Simulation summary

corundum (aluminum(III) oxide), (Ti_Al–Ge_Al) defect complex
functional: hybrid DFT (HSE06)
(+1/+2) CTL above the VBM: 3.61 eV
(+1/+2) CTL below the CBM: 4.49 eV
(-1/+1) CTL above the VBM: 5.56 eV
(-1/+1) CTL below the CBM: 2.55 eV
(-2/-1) CTL above the VBM: 6.70 eV
(-2/-1) CTL below the CBM: 1.41 eV

(100)-oriented BaIn2P2 surface (P21/m, No. 11), terminated by In over P
functional: r2SCAN+rVV10
azimuthally averaged tensile surface stress: 0.8 N/m

Bi3O6Sc (R-3, No. 148), Cl_O defect, 18f site at (0.05, 0.2, 0.39)
functional: hybrid DFT (HSE06)
(-1/+1) CTL above the VBM: 2.56 eV
(-1/+1) CTL below the CBM: 0.91 eV

(110)-oriented CdMgP4Sn2 surface (I-4, No. 82), terminated by CdSnP2 over MgSnP2, from the bulk band edges
functional: hybrid DFT (HSE06)
CBM depth below vacuum: 4.10 eV

zinc metaarsenite (P21/c, No. 14)
functional: r2SCAN+rVV10
computed electronic band gap of a single layer: 4.19 eV
computed minimum direct band gap of the monolayer: 4.43 eV

stannous hydrogen phosphate (P21/c, No. 14), C_O defect, 4e (0.49, 0.08, 0.77)
functional: hybrid DFT (HSE06)
(0/+2) CTL above the VBM: 0.54 eV
(0/+2) CTL below the CBM: 3.91 eV
(-2/0) CTL above the VBM: 1.91 eV
(-2/0) CTL below the CBM: 2.54 eV

MnScSi2 (Pbam, No. 55), P at infinite dilution
functional: DFT (r2SCAN)
remark: it replaces Si
heat of solution ΔH_sol at the solubility limit: 0.64 eV
relaxation volume ΔV_rel: -2.5 Å³ per solute atom

P2PtS6 (C2, No. 5), Cl_S defect, 4c site (0.24, -0.0, 0.76), most favorable growth conditions for this defect
functional: r2SCAN+rVV10 with HSE06 band edges
formation energy at the VBM for charge state +1: 0.29 eV
formation energy at the VBM for charge state 0: 1.03 eV
formation energy at the VBM for charge state -1: 2.76 eV

(010)-oriented orthorhombic chromium monoboride surface, terminated by Cr over B
functional: DFT (r2SCAN)
azimuthally averaged tensile surface stress: -0.3 N/m

chalcopyrite silver indium disulfide (I-42d, No. 122), V_In defect
functional: hybrid DFT (HSE06)
remark: further charges may be stable
(+2/+3) CTL above the VBM: 0.14 eV
(+2/+3) CTL below the CBM: 1.39 eV
(+1/+2) CTL above the VBM: 0.17 eV
(+1/+2) CTL below the CBM: 1.36 eV
(-1/+1) CTL above the VBM: 0.72 eV
(-1/+1) CTL below the CBM: 0.81 eV

Ca2P2Sr (P-3m1, No. 164), V_P defect
functional: r2SCAN+rVV10 with HSE06 band edges
remark: further charges may be stable
number of unpaired spins in charge state +2: 1
number of unpaired spins in charge state +1: 0.00

hexagonal lanthanum sesquioxide, oxygen diffusion via vacancies, q = +2
functional: hybrid DFT (HSE06)
remark: not checked against measurements
migration barrier for the shortest hop (2.89 Å): 0.71 eV